Calculations on K4Ag2AsBi (Amm2, no. 38) with DFT (LDA) (remark: doubtful: it includes the strain energy of another functional's geometry) yield a formation enthalpy of -0.4 eV per atom. With DFT-PBEsol, we obtain for L12 MnPd3 (Pm-3m, no. 221) a DOS within ~0.2 eV of E_F of 0.988 states/eV per atom, an average band velocity magnitude at E_F of 3.214 10⁵ m/s, a spin polarisation of the electronic states near the Fermi level of -10.48 % and a maximum spin magnetic moment on a single atom of 3.877 Bohr magnetons. Experimentally, MnPd3 (phase not stated) has an ordered moment of 4 μB (for Mn, neutron diffraction). Calculations on Zr4S3Se4Te (Cm, no. 8) (using the Mo4S3Se4Te cell parameters) with r²SCAN+D3(BJ) yield a ⟨d_NN⟩ of 2.553 Å and an average Zr-site bond length (6 nearest neighbors) of 2.610 Å. Calculations on W2S3Se (P3m1, no. 156) (-1.2% biaxial strain parallel to (0001)) with MS2 yield a calculated VBM–CBM gap of 0.9 eV.